First-principles data

* silver-doped SnS with a dopant concentration of 10^17 cm⁻³, grown at 300 °C and anion share 1: VASP (PBEsol with hybrid band edges) base-10 logarithm of the hole concentration per cm³ 18.30, μ − μ_sat -0.167 eV
* SnSe doped to 10^19.9 cm⁻³ with sodium, grown at 700 °C in 10^−2.5 bar of hydrogen with the anion chemical potential a fraction 1 of the way from the anion-poor to the anion-rich limit, and subsequently annealed at 275 °C: HSE (33% exact exchange) defect energies in mass action base-10 logarithm of the hole concentration per cm³ 20.05, log10 of the compensating charge density in e/cm³ 17.02, μ − μ_sat -0.0579 eV
* Si:Ga (N_Ga = 10^19.71 cm⁻³, T_growth = 1200 °C): our DFT code (r2SCAN) base-10 logarithm of the hole concentration per cm³ 19.71, μ − μ_sat -0.393 eV
* GaSe doped to 10^17.6 atoms/cm³ with zinc and to 10^20.5 atoms/cm³ with tellurium (grown at 900 °C, anion share 1): VASP (PBEsol with hybrid band edges) base-10 logarithm of the hole concentration per cm³ 15.45, μ − μ_sat -0.208 eV
* 30% WSe2-alloyed WS2:Ta (N_Ta = 10^20.6 cm⁻³, T_growth = 1100 °C, anion share = 0.7): VASP (PBEsol with hybrid band edges) base-10 logarithm of the hole concentration per cm³ 20.60, μ − μ_sat -0.0375 eV
* GaSb doped to 10^20.6 cm⁻³ with zinc, grown at 700 °C in 10^−1 bar of hydrogen with the anion chemical potential a fraction 0.66 of the way from the anion-poor to the anion-rich limit, and subsequently annealed at 400 °C: VASP (PBEsol) base-10 logarithm of the hole concentration per cm³ 20.60
* 675 °C-annealed MoS2 with a WS2 content of 30% and niobium doping of 10^20.7 cm⁻³ (growth conditions: 1100 °C, anion share 0.75, 10^−4 bar hydrogen): HSE06 defect energies with mass action (remark: hydrogen from H2 or its compound with the anion, whichever gives it the lower chemical potential) base-10 logarithm of the hole concentration per cm³ 20.70, μ − μ_sat 0.0624 eV
* 4H polytype of SiC containing 10^20.25 Al dopant atoms/cm³ after growth at 2100 °C in a 10^−1 bar hydrogen ambient with anion share 1: HSE06 defect energies in mass action (remark: hydrogen from H2 or its compound with the anion, whichever gives it the lower chemical potential) base-10 logarithm of the hole concentration per cm³ 19.29, μ − μ_sat 0.0494 eV